Simulation summary

compound  symmetry  method  result
NdBrCl$_{2}$  P2$_{1}$/m  r2SCAN+rVV10  nearest-neighbour bond length d(Nd–Cl) 2.89 Å; nearest-neighbour bond length d(Nd–Br) 3.04 Å
Mg$_{3}$CoNi$_{2}$  Fd-3m  r²SCAN  nearest-neighbour bond length d(Co–Ni) 2.41 Å; nearest-neighbour bond length d(Mg–Ni) 2.77 Å
KNa2FeH6  P-1  r²SCAN  nearest-neighbour bond length d(Fe–H) 1.59 Å; nearest-neighbour bond length d(Na–H) 2.23 Å; nearest-neighbour bond length d(K–H) 2.54 Å
C$_{15}$H$_{11}$N$_{5}$O  P-1  r2SCAN+rVV10  nearest-neighbour bond length d(C–H) 1.08 Å; shortest N–N bond length 1.30 Å; nearest-neighbour bond length d(C–N) 1.32 Å; shortest C–C bond length 1.36 Å; nearest-neighbour bond length d(O–N) 1.36 Å
CoRuSb$_{6}$  C2/m  r²SCAN  nearest-neighbour bond length d(Co–Sb) 2.53 Å; nearest-neighbour bond length d(Ru–Sb) 2.60 Å
YCo2B2  I4/mmm  r²SCAN  nearest-neighbour bond length d(Co–B) 1.98 Å; nearest-neighbour bond length d(Y–B) 2.89 Å
Cs2HgOH  P21/m  r2SCAN+rVV10  nearest-neighbour bond length d(O–H) 0.97 Å; nearest-neighbour bond length d(Cs–O) 2.82 Å; nearest-neighbour bond length d(Cs–Hg) 3.85 Å
PaHI6  C2/m  r2SCAN+rVV10  nearest-neighbour bond length d(H–I) 1.91 Å; nearest-neighbour bond length d(Pa–I) 2.90 Å
La2GdO3  P-3m1  r²SCAN  nearest-neighbour bond length d(Gd–O) 2.40 Å; nearest-neighbour bond length d(La–O) 2.54 Å
La$_{2}$TiVN$_{5}$  Cmc2$_{1}$  r²SCAN  nearest-neighbour bond length d(V–N) 1.74 Å; nearest-neighbour bond length d(Ti–N) 1.84 Å; nearest-neighbour bond length d(La–N) 2.50 Å
La$_{12}$Co$_{5}$Bi  Immm  r²SCAN  shortest Co–Co bond length 2.33 Å; nearest-neighbour bond length d(La–Co) 2.65 Å; nearest-neighbour bond length d(La–Bi) 3.65 Å
monoclinic telluric acid (H$_{6}$TeO$_{6}$)  -  r2SCAN+rVV10  nearest-neighbour bond length d(H–O) 0.99 Å; nearest-neighbour bond length d(Te–O) 1.92 Å
Sm3Co2Ge3  Cmcm  r²SCAN  nearest-neighbour bond length d(Co–Ge) 2.40 Å; nearest-neighbour bond length d(Sm–Ge) 2.97 Å
Y$_{5}$SiTe$_{5}$  C2/m  r2SCAN+rVV10  nearest-neighbour bond length d(Y–Si) 2.86 Å; nearest-neighbour bond length d(Y–Te) 3.01 Å
VIr$_{2}$Pd  Ama2  r²SCAN  nearest-neighbour bond length d(V–Ir) 2.64 Å; shortest Ir–Ir bond length 2.67 Å; shortest Pd–Pd bond length 2.68 Å
HfTa2Ga  Cmcm  r²SCAN  nearest-neighbour bond length d(Ta–Ga) 2.75 Å; shortest Ta–Ta bond length 2.76 Å; nearest-neighbour bond length d(Hf–Ga) 2.79 Å
NiClF$_{3}$  P1  r2SCAN+U+rVV10  nearest-neighbour bond length d(Ni–F) 1.81 Å; shortest Cl–Cl bond length 1.95 Å
TlCuRhCl$_{6}$  C2  r2SCAN+rVV10  nearest-neighbour bond length d(Cu–Cl) 2.28 Å; nearest-neighbour bond length d(Rh–Cl) 2.32 Å; nearest-neighbour bond length d(Tl–Cl) 3.09 Å
Cs$_{2}$Rb$_{3}$UO$_{6}$  C2/m  r²SCAN  nearest-neighbour bond length d(U–O) 2.06 Å; nearest-neighbour bond length d(Rb–O) 2.78 Å; nearest-neighbour bond length d(Cs–O) 3.01 Å
Ca$_{3}$PtSi$_{3}$  C2/m  r²SCAN  shortest Si–Si bond length 2.43 Å; nearest-neighbour bond length d(Pt–Si) 2.49 Å; nearest-neighbour bond length d(Ca–Si) 3.02 Å
Ta$_{3}$SI$_{7}$  P3m1  r2SCAN+rVV10  nearest-neighbour bond length d(Ta–S) 2.41 Å; nearest-neighbour bond length d(Ta–I) 2.73 Å
C2H10K4N2OPbSe4  P-1  r2SCAN+rVV10  nearest-neighbour bond length d(K–N) 2.79 Å; nearest-neighbour bond length d(K–Se) 3.26 Å
YNi$_{2}$Ge$_{2}$  P4/nmm  r²SCAN  nearest-neighbour bond length d(Ni–Ge) 2.34 Å; nearest-neighbour bond length d(Y–Ge) 3.08 Å
ThAsTe  P4/nmm  r2SCAN+rVV10  nearest-neighbour bond length d(Th–As) 3.03 Å; nearest-neighbour bond length d(Th–Te) 3.26 Å
La(SH)2Br  P21/m  r²SCAN  nearest-neighbour bond length d(H–S) 1.34 Å; nearest-neighbour bond length d(La–S) 3.02 Å; nearest-neighbour bond length d(H–Br) 3.07 Å
Cs2MnSnTe4  Fddd  r2SCAN+rVV10  nearest-neighbour bond length d(Sn–Te) 2.76 Å; nearest-neighbour bond length d(Mn–Te) 2.77 Å; nearest-neighbour bond length d(Cs–Te) 3.92 Å
CeIrGe$_{3}$  I4mm  r²SCAN  nearest-neighbour bond length d(Ir–Ge) 2.39 Å; nearest-neighbour bond length d(Ce–Ge) 3.22 Å
BaHgNiF6  P-31c  r2SCAN+U  nearest-neighbour bond length d(Ni–F) 2.01 Å; nearest-neighbour bond length d(Hg–F) 2.30 Å; nearest-neighbour bond length d(Ba–F) 2.61 Å
Mg$_{2}$Ag$_{3}$  I4/mmm  r²SCAN  nearest-neighbour bond length d(Mg–Ag) 2.83 Å
SrHfS$_{3}$  R-3  r2SCAN+rVV10  nearest-neighbour bond length d(Hf–S) 2.52 Å; nearest-neighbour bond length d(Sr–S) 2.91 Å
Tl$_{2}$Ni$_{2}$NpS$_{4}$  C2/m  r²SCAN  nearest-neighbour bond length d(Ni–S) 2.30 Å; nearest-neighbour bond length d(Np–S) 2.69 Å; nearest-neighbour bond length d(Tl–S) 3.17 Å
La$_{2}$WMoC$_{3}$  Cm  r²SCAN  nearest-neighbour bond length d(W–C) 2.04 Å; nearest-neighbour bond length d(Mo–C) 2.06 Å; nearest-neighbour bond length d(La–C) 2.58 Å